Simulation summary

BEEF-vdW predicts that Ni7AgIn4 [Imm2, orthorhombic] (remark: doubtful: it includes the strain energy of another functional's geometry) has a formation energy from the elements of 0.0 eV/atom.